Computed values

## ZrHfY2O7 (space group #8)
MACE-MPA-0 (machine-learned potential) results
volume: 13.9 Å³ per atom

## full-Heusler GaMnCo2, -0.75% uniaxial strain along [110]
DFT-PBE results
volume: 11.6 Å³ per atom